| Compound | Space group | Theory | Result |
|---|---|---|---|
| CrPdAs | P-62m | r2SCAN | states at the Fermi level per eV per atom of its element (Cr 3d) 0.19; states at the Fermi level per eV per atom of its element (Pd 4d) 0.069; states at the Fermi level per eV per atom of its element (As 4s) 0.022; states at the Fermi level per eV per atom of its element (As 4p) 0.081 |
| Fe2Rh3 | I4/mmm | r2SCAN | states at the Fermi level per eV per atom of its element (Fe 3d) 0.13; states at the Fermi level per eV per atom of its element (Rh 4d) 0.25 |